First-principles data

Compound, Symmetry, System, Theory, Remark, Result
double perovskite TaScCa2O6, -, hole transport, HSE06+SOC, -, highest power factor over relaxation time (300 K) 11 ×10¹⁰ W/(m K² s); highest power factor over relaxation time (600 K) 21 ×10¹⁰ W/(m K² s); highest power factor over relaxation time (900 K) 26 ×10¹⁰ W/(m K² s)
GaGeF5, "Immm, no. 71", n-type carriers, HSE06+SOC, -, highest power factor over relaxation time (300 K) 8.8 ×10¹⁰ W/(m K² s); highest power factor over relaxation time (600 K) 24 ×10¹⁰ W/(m K² s); highest power factor over relaxation time (900 K) 38 ×10¹⁰ W/(m K² s)
2H-InAgO2, -, -, r²SCAN, -, highest mode slope 7.0 cm-1/GPa; highest mode Gruneisen parameter 1.32; least Gruneisen parameter of modes from 50 cm-1 -0.7; bulk modulus 123 GPa
LaCr2Al20, Fd-3m, -, r²SCAN, -, mean on site force constant (La) 139 N/m; mean on site force constant (Cr) 178 N/m; mean on site force constant (Al) 103 N/m
CoSb2-type RhP2, -, -, r2SCAN+SOC, "The undoped crystal's own electrons and holes change the coefficient by 10 μV/K or more up to 10¹⁹ per cm³ at 600 K and up to 10¹⁹ at 900 K, and the second set's often at heavier doping and lower temperature too. Those values hang on the gap, and on giving electrons and holes the same relaxation time. r2SCAN usually makes a gap too narrow. HSE06 gives these bands a gap of 0.81 eV", undoped conductivity over relaxation time (300 K) 0.00068 ×10¹⁸ per Ω m s; undoped conductivity over relaxation time (600 K) 0.17 ×10¹⁸ per Ω m s; undoped conductivity over relaxation time (900 K) 1.4 ×10¹⁸ per Ω m s
Fe2Ca3Ge3O12, "Ia-3d, no. 230", -, r2SCAN+U and HSE06, -, highest polar longitudinal frequency 800 cm-1
LiC5H3O2N4·2H2O, "P1, no. 1", n-type carriers, HSE06+SOC, -, Seebeck coefficient at 600 K (doping 1e+18 per cm³) -693 μV/K; Seebeck coefficient at 600 K (doping 1e+19 per cm³) -495 μV/K; Seebeck coefficient at 600 K (doping 1e+20 per cm³) -297 μV/K; Seebeck coefficient at 600 K (doping 1e+21 per cm³) -111 μV/K
Ni4ErAs2, "P42/mnm, no. 136", -, r²SCAN, -, plasma energy (a) 2.4 eV; plasma energy (c) 3.7 eV
Pd2Gd2O5, "P42/m, no. 84", -, r²SCAN, -, mean phonon frequency (Gd) 127 cm-1; mean phonon frequency (Pd) 204 cm-1; mean phonon frequency (O) 435 cm-1
RhYSr3O6, "R-3c, no. 167", at 600 K, r²SCAN, -, cubic forces at classical thermal displacements percent of harmonic 20; four phonon percent of heat carrying phonons scattering 10; tunnelling percent of conductivity 20
NiBa3O4, "R-3, no. 148", -, r2SCAN+U, -, thermal expansion at 300 K (a) 12.5 ppm/K; thermal expansion at 300 K (b) 12.5 ppm/K; thermal expansion at 300 K (c) 25.0 ppm/K
AlMg2CuSe4, "I-42m, no. 121", hole transport, HSE06+SOC, -, Seebeck coefficient at 600 K (doping 1e+18 per cm³) 724 μV/K; Seebeck coefficient at 600 K (doping 1e+19 per cm³) 527 μV/K; Seebeck coefficient at 600 K (doping 1e+20 per cm³) 334 μV/K; Seebeck coefficient at 600 K (doping 1e+21 per cm³) 169 μV/K
c-Zr3N4, I-43d, holes, r2SCAN+SOC, "The undoped crystal's own electrons and holes change the coefficient by 10 μV/K or more up to 10¹⁸ per cm³ at 900 K, and the second set's often at heavier doping and lower temperature too. Those values hang on the gap, and on giving electrons and holes the same relaxation time. r2SCAN usually makes a gap too narrow. HSE06 gives these bands a gap of 1.53 eV", Seebeck coefficient at 900 K (doping 1e+18 per cm³) 554 μV/K; Seebeck coefficient at 900 K (doping 1e+19 per cm³) 505 μV/K; Seebeck coefficient at 900 K (doping 1e+20 per cm³) 312 μV/K; Seebeck coefficient at 900 K (doping 1e+21 per cm³) 139 μV/K
CuPt-ordered In2AsP, "R3m, no. 160", at 600 K, r2SCAN+rVV10, -, frequency below which heat is carried (50%) 37 cm-1; frequency below which heat is carried (90%) 79 cm-1
In2Ga3As3S3, Pmm2, -, r2SCAN+rVV10, -, mean on site force constant (In) 154 N/m; mean on site force constant (Ga) 164 N/m; mean on site force constant (As) 187 N/m; mean on site force constant (S) 127 N/m
Ge2SeS3, "Cm, no. 8", -, r2SCAN+rVV10 and r2SCAN, -, electron Frohlich coupling 0.642; electron polaron binding 27 meV; electron polaron mass 0.66 m_e; hole Frohlich coupling 1.15; hole polaron binding 49 meV; hole polaron mass 2.3 m_e